ordered Al0.625Ga0.375As (Pmm2, orthorhombic) by GGA-PBEsol => volume 22.8 Å³ per atom